First-principles data

HfZrO4 (space group Pc), Ti on Hf's site next to interstitial H, polar orthorhombic phase, Hf and Zr in alternate (001) planes, charge -3, spin 1, about C1 symmetry, nucleus: Hf with 7 O at 2.04 to 2.28 Å, 3.53 Å from the atom with the most spin by hybrid DFT (HSE06) -> net spin on the atom (in its Voronoi cell) 0.002 electrons, net d spin on the atom (in its PAW sphere) 0.001 electrons